Simulation summary

Formula; Symmetry; Functional; Result
intermetallic Mo₃Ga₈; #12; r2SCAN; "number of 4d electrons per molybdenum atom in filled states 5.6; occupied Mo 4d band center relative to the Fermi level -2.17 eV; number of 4s electrons per gallium atom in filled states 1.0; occupied Ga 4s band center relative to the Fermi level -6.76 eV; number of 4p electrons per gallium atom in filled states 2.0; occupied Ga 4p band center relative to the Fermi level -4.23 eV"
LaSc₂O₂N; #164; r2SCAN; "number of 5d electrons per lanthanum atom in filled states 1.9; occupied La 5d band center relative to the Fermi level -2.54 eV; number of 4f electrons per lanthanum atom in filled states 0.2; occupied La 4f band center relative to the Fermi level -2.54 eV; number of 3d electrons per scandium atom in filled states 1.4; occupied Sc 3d band center relative to the Fermi level -4.72 eV"
intermetallic V₆Cr₅Ir; #71; r2SCAN; "number of 3d electrons per vanadium atom in filled states 3.9; occupied V 3d band center relative to the Fermi level -1.74 eV; number of 3d electrons per chromium atom in filled states 5.2; occupied Cr 3d band center relative to the Fermi level -1.68 eV; number of 5d electrons per iridium atom in filled states 7.9; occupied Ir 5d band center relative to the Fermi level -4.04 eV"
BiKrF₇; #14; r2SCAN+rVV10; "number of 6s electrons per bismuth atom in filled states 0.9; occupied Bi 6s band center relative to the valence band maximum -7.60 eV; number of 6p electrons per bismuth atom in filled states 0.8; occupied Bi 6p band center relative to the valence band maximum -2.91 eV; number of 4p electrons per krypton atom in filled states 4.8; occupied Kr 4p band center relative to the valence band maximum -2.86 eV"
cobalt zinc carbide (Co₂ZnC); #166; r2SCAN; "number of 3d electrons per cobalt atom in filled states 7.8; occupied Co 3d band center relative to the Fermi level -1.89 eV; number of 3d electrons per zinc atom in filled states 10; occupied Zn 3d band center relative to the Fermi level -7.28 eV; number of 2p electrons per carbon atom in filled states 3.4; occupied C 2p band center relative to the Fermi level -5.65 eV"
Sr2MnReN4; Pmmn; r2SCAN; "number of 3d electrons per manganese atom in filled states 5.3; occupied Mn 3d band center relative to the Fermi level -3.76 eV; number of 5d electrons per rhenium atom in filled states 4.5; occupied Re 5d band center relative to the Fermi level -6.24 eV; number of 2p electrons per nitrogen atom in filled states 4.3; occupied N 2p band center relative to the Fermi level -4.90 eV"
titanium oxide (TiO₂); #62; r2SCAN; "number of 3d electrons per titanium atom in filled states 1.9; occupied Ti 3d band center relative to the valence band maximum -3.49 eV; number of 2p electrons per oxygen atom in filled states 4.9; occupied O 2p band center relative to the valence band maximum -2.63 eV"
intermetallic RuIr₂Ga₄; #139; r2SCAN; "number of 4d electrons per ruthenium atom in filled states 7.6; occupied Ru 4d band center relative to the Fermi level -2.67 eV; number of 5d electrons per iridium atom in filled states 8.1; occupied Ir 5d band center relative to the Fermi level -3.55 eV; number of 4s electrons per gallium atom in filled states 1.0; occupied Ga 4s band center relative to the Fermi level -8.06 eV"
intermetallic Zr₃RuRh₂; #123; r2SCAN; "number of 4d electrons per zirconium atom in filled states 2.9; occupied Zr 4d band center relative to the Fermi level -3.10 eV; number of 4d electrons per ruthenium atom in filled states 7.4; occupied Ru 4d band center relative to the Fermi level -2.95 eV; number of 4d electrons per rhodium atom in filled states 8.3; occupied Rh 4d band center relative to the Fermi level -3.29 eV"
tantalum ruthenium boride (Ta₂RuB₂); #128; r2SCAN; "number of 5d electrons per tantalum atom in filled states 3.8; occupied Ta 5d band center relative to the Fermi level -3.81 eV; number of 4d electrons per ruthenium atom in filled states 7.1; occupied Ru 4d band center relative to the Fermi level -3.61 eV; number of 2p electrons per boron atom in filled states 2.6; occupied B 2p band center relative to the Fermi level -4.54 eV"
protactinium arsenide (PaAs₂); #129; r2SCAN; "number of 6d electrons per protactinium atom in filled states 3.0; number of 5f electrons per protactinium atom in filled states 1.7; occupied Pa 5f band center relative to the Fermi level -1.55 eV; number of 4s electrons per arsenic atom in filled states 1.5; occupied As 4s band center relative to the Fermi level -10.84 eV; number of 4p electrons per arsenic atom in filled states 3.3"
Mn3(P2O7)2; P-1; r2SCAN+U; "number of 3d electrons per manganese atom in filled states 5.0; occupied Mn 3d band center relative to the valence band maximum -3.98 eV; number of 3p electrons per phosphorus atom in filled states 1.1; occupied P 3p band center relative to the valence band maximum -6.85 eV; number of 2p electrons per oxygen atom in filled states 5.0; occupied O 2p band center relative to the valence band maximum -4.51 eV"
Ca₃SbP; #51; r2SCAN+rVV10; "number of 5s electrons per antimony atom in filled states 1.8; occupied Sb 5s band center relative to the Fermi level -9.00 eV; number of 5p electrons per antimony atom in filled states 4.9; occupied Sb 5p band center relative to the Fermi level -2.12 eV; number of 3p electrons per phosphorus atom in filled states 5.0; occupied P 3p band center relative to the Fermi level -2.30 eV"
intermetallic BaAu₂GaSn; #129; r2SCAN; "number of 4p electrons per gallium atom in filled states 2.5; occupied Ga 4p band center relative to the Fermi level -3.01 eV; number of 5s electrons per tin atom in filled states 1.7; occupied Sn 5s band center relative to the Fermi level -7.15 eV; number of 5p electrons per tin atom in filled states 3.0; occupied Sn 5p band center relative to the Fermi level -2.90 eV"
BaSiS₃; #15; r2SCAN+rVV10; "number of 5p electrons per barium atom in filled states 6.0; occupied Ba 5p band center relative to the valence band maximum -11.75 eV; number of 3p electrons per silicon atom in filled states 2.2; number of 3p electrons per sulfur atom in filled states 4.9; occupied S 3p band center relative to the valence band maximum -1.92 eV"
neodymium cobalt germanide (NdCo₂Ge₂); #139; r2SCAN; "number of 4p electrons per germanium atom in filled states 3.0; occupied Ge 4p band center relative to the Fermi level -3.33 eV"
BiRhSbO₆; #163; r2SCAN; "number of 6s electrons per bismuth atom in filled states 1.8; occupied Bi 6s band center relative to the Fermi level -8.79 eV; number of 6p electrons per bismuth atom in filled states 1.2; occupied Bi 6p band center relative to the Fermi level -4.76 eV; number of 4d electrons per rhodium atom in filled states 7.0; occupied Rh 4d band center relative to the Fermi level -3.08 eV"
C₂H₅NO; #161; r2SCAN+rVV10; "number of 2p electrons per carbon atom in filled states 2.5; occupied C 2p band center relative to the valence band maximum -4.44 eV; number of 1s electrons per hydrogen atom in filled states 0.6; occupied H 1s band center relative to the valence band maximum -5.15 eV; number of 2p electrons per oxygen atom in filled states 4.7; occupied O 2p band center relative to the valence band maximum -2.43 eV"
InGeSe₃; #162; r2SCAN+rVV10; "number of 4p electrons per selenium atom in filled states 4.4; occupied Se 4p band center relative to the valence band maximum -2.29 eV"
calcium palladium zinc germanide (Ca₂Pd₃ZnGe₄); #115; r2SCAN; "number of 4p electrons per germanium atom in filled states 3.2; occupied Ge 4p band center relative to the Fermi level -3.08 eV"
Na2Ni3F8; C2/m; r2SCAN+U; "number of 3d electrons per nickel atom in filled states 8.2; occupied Ni 3d band center relative to the valence band maximum -1.64 eV; number of 2p electrons per fluorine atom in filled states 5.7; occupied F 2p band center relative to the valence band maximum -2.93 eV"
Ho₃CuGeS₇; #173; r2SCAN; "number of 5d electrons per holmium atom in filled states 1.8; number of 3d electrons per copper atom in filled states 9.7; occupied Cu 3d band center relative to the valence band maximum -1.81 eV; number of 4s electrons per germanium atom in filled states 1.2; occupied Ge 4s band center relative to the valence band maximum -10.41 eV; number of 4p electrons per germanium atom in filled states 2.2"
CsGeVCl₆; #149; r2SCAN+U+rVV10; "number of 5p electrons per cesium atom in filled states 6.0; occupied Cs 5p band center relative to the valence band maximum -7.53 eV; number of 4s electrons per germanium atom in filled states 1.9; occupied Ge 4s band center relative to the valence band maximum -5.92 eV; number of 4p electrons per germanium atom in filled states 1.5; number of 3d electrons per vanadium atom in filled states 3.4"
barium gold aluminum silicide (BaAu₄Al₈Si); #99; r2SCAN; "number of 3p electrons per silicon atom in filled states 3.4; occupied Si 3p band center relative to the Fermi level -3.01 eV"